Computed values

[harmonic transition-state theory on optB88-vdW//rev-vdW-DF2] the reaction chd* → cyclo[CH2CHCHCHCHCH]* + H* on Rh(111) precovered with 1.9 (MeCp) per nm², 1.57 nm² cell, chd: 1,3-cyclohexadiene (remark: the same calculation in rev-vdW-DF2 missed its lab check on clean surfaces' barriers; any barrier to entering the layer is left out; the saddle is mainly another motion than the bond's breaking; may be too fast, as any rise to the separated fragments isn't counted): log10 of the probability of reaction per impinging gas molecule at 300 °C, provided the layer does not block it = 0.0
[harmonic transition-state theory on RPBE//rev-vdW-DF2] *MoF6 → *MoF5 + *F on CH3*-precovered Mo(110), 3.6 CH3* nm⁻², 1.12 nm² cell (remark: any barrier to entering the layer is left out; the saddle is mainly another motion than the bond's breaking; may be too fast, as any rise to the separated fragments isn't counted; further bonds break past the saddle): log10 of the probability of reaction per impinging gas molecule at 300 °C, provided the layer does not block it = 0.0
[harmonic transition-state theory on rev-vdW-DF2] the reaction H2O* → OH* + H* on Ir(211) precovered with 1.6 acac per nm², 1.82 nm² cell, acac: acetylacetonate (remark: this method missed its lab check on clean surfaces' barriers; the layer has a lower arrangement that the search missed; counts from the reactant's rearranged layer; the top may be too high, as its layer is in a higher form than the reactant's; the search may have missed a lower arrangement of the layer; any barrier to entering the layer is left out): log10 of the probability of reaction per impinging gas molecule at 300 °C, provided the layer does not block it = -1.6
[harmonic transition-state theory on rev-vdW-DF2] the reaction N2H4* → NH2NH* + H* on Ru(0001) precovered with 2.9 PF3 per nm², 1.02 nm² cell (remark: this method missed its lab check on clean surfaces' barriers; any barrier to entering the layer is left out): log10 of the probability of reaction per impinging gas molecule at 300 °C, provided the layer does not block it = 0.0